DFT results

crystal, space group, system, functional, remark, result, measured
C15 Co2Zr, Fd-3m, +1.6% axial strain along [001] at fixed cross-section, LDA, -, "density of states within about 0.2 eV of the Fermi level 1.203 states/eV per atom; energy relative to the unstrained cell 3.306 meV/atom; uniaxial stress, positive in tension 5.038 GPa", -
Sr4SSe3, R-3m, -, r²SCAN+D3(BJ), -, static dielectric constant 10.2, -
h-ZrRuP, P-62m, -, WC, -, calculated band gap 0.00 eV, "band gap 0 eV (hexagonal ZrRuSi type (ordered Fe2P), a metal, no gap)"
tetragonal Ni6HfSb, P4/mmm, -, PBEsol, -, volume 12.4 Å³ per atom, -
monoclinic NaPSe3, C2/m, -, PBEsol, without LO-TO splitting, highest zone-center phonon frequency 478 cm⁻¹, -
MoRh5, P-62m, -, PBEsol, -, "resistivity times mean free path, ρλ (in the basal plane) 10.10 10⁻¹⁶ Ω m²; resistivity times mean free path, ρλ (along c) 4.841 10⁻¹⁶ Ω m²; Poisson's ratio (Hill average) 0.301; longitudinal speed of sound in a polycrystal 6.279 km/s; transverse speed of sound in a polycrystal 3.348 km/s; elastic Debye temperature 465.2 K", -
tetragonal Ni2PtZnN, P4/mmm, -, MACE-MPA-0 (machine-learned potential), -, volume 11.5 Å³ per atom, -
cubic FeLaCa2O6, Fm-3m, -, PBEsol, not the ground state, volume 13.5 Å³ per atom, -
LiNbO3, P4mm, -, PBEsol, -, static dielectric constant 39.9, "LiNbO3 (R3c): static permittivity 28 (single crystal, along polar axis)"
orthorhombic Al5Nb3, Fmm2, -, PBEsol, -, lowest optical phonon at the zone centre (negative if imaginary) 63.28 cm⁻¹; electron-phonon coupling constant λ 0.981; electrons' mean free path at 300 K 1.585 nm, -
tetragonal GaInRbCsO4, I-4, P = 9 GPa, DD-r²SCANH+SOC, -, calculated smallest direct gap 5.712 eV, -
kesterite SnZnAg2Te4, -, "biaxial ε_∥ = +1.5%, (001) plane", GW (G0W0 from HSE06), -, calculated smallest direct gap 0.944 eV, -
tetragonal NbTaAu5AgS8, P-4m2, -, PBEsol, -, elastic constant C33 76.79 GPa; elastic constant C44 13.41 GPa; highest zone-centre vibration of the computed cell 382.0 cm⁻¹; energy of mixing from Ag6TaNbS8 and Au6TaNbS8 in the P-4m2 structure 1.248 meV/atom; Poisson's ratio (Hill average) 0.285; longitudinal speed of sound in a polycrystal 3.152 km/s, -
tetragonal Cu5Ag2, I4/mmm, -, r2SCAN, without LO-TO splitting, highest zone-center phonon frequency 240 cm⁻¹, -
Na6Al2AsP3, Cm, -, PET-OMAD-S+D3(BJ) (machine-learned potential), -, shear modulus (Hill average) 15.97 GPa; Young's modulus (Hill average) 39.98 GPa; highest zone-centre vibration of the computed cell 408.6 cm⁻¹; energy of mixing from Na3AlAs2 and Na3AlP2 in the Ibam structure 0.500 meV/atom; Poisson's ratio (Hill average) 0.251; longitudinal speed of sound in a polycrystal 4.478 km/s, -
rhombohedral RhKSSe, R3m, -, PBEsol, without LO-TO splitting, highest zone-center phonon frequency 302 cm⁻¹, -